{"compound": "BaCaNi", "space_group": "P21/m", "system": "+2% uniaxial strain along [100], other dimensions held", "method": "SevenNet-0 (machine-learned potential)", "remark": "doubtful: it relaxed to a cell whose proportions differ from the given one's by over 8%", "energy relative to the unstrained cell [meV/atom]": 1.104, "uniaxial stress, positive in tension [GPa]": 0.497}
{"compound": "Ge2S2Se4Te", "space_group": "C2", "system": "-1% axial strain in the [010] direction", "method": "HSE06", "remark": "doubtful", "calculated band gap [eV]": 0.35}